DFT-LDA predicts that a Mo atom occupying a Ta lattice site (MoTa) in 1T-TaS₂ (1 in 9) (remark: doubtful: a reported test of magnetic order or of stability may not show what is said of it) has a DOS within ~0.4 eV of E_F of 0.341 states/eV per atom.